First-principles data

Au₃Co₃Ru₂ (P4mm) by MS2 → N(E) within ~0.2 eV of EF 0.922 states/eV per atom, spin polarisation of the electronic states near the Fermi level -32.89 %, largest on-site spin moment 2.099 Bohr magnetons